DFT results

- CuTaS₃ in Pnma, No. 62: HSE06+D3 magnetization M 0.0 Bohr magnetons per atom
- Pt2ZrIn in Fm-3m: DFT (r2SCAN) magnetization M 0.0 Bohr magnetons per atom
- Cd2MnTe3 in I-4m2: HSEsol magnetization M 0.0 Bohr magnetons per atom
- RbLiO in Pnma: DFT (r2SCAN) magnetization M 0.0 Bohr magnetons per atom
- Fe₃Se₈ in R-3, No. 148: r2SCAN+rVV10 magnetization M 0.0 Bohr magnetons per atom
- Mn₄Fe₂Ga₃ in C2/m, No. 12: DFT (r2SCAN) magnetization M 0.6 Bohr magnetons per atom
- WC-type CrC: DFT (r2SCAN) magnetization M 0.0 Bohr magnetons per atom
- LiScO₂ in R-3m, No. 166: DFT (r2SCAN) magnetization M 0.0 Bohr magnetons per atom
- SrZnAsF in P4/nmm, No. 129: DFT (r2SCAN) magnetization M 0.0 Bohr magnetons per atom
- stannite CuZn₂InS₄: DFT (r2SCAN) magnetization M 0.0 Bohr magnetons per atom
- DyNiSn in Pnma, No. 62: DFT (r2SCAN) (remark: 4f moments left out) magnetization M 0.0 Bohr magnetons per atom
- YNi₂Ga in P6₃/mmc, No. 194: DFT (r2SCAN) magnetization M 0.0 Bohr magnetons per atom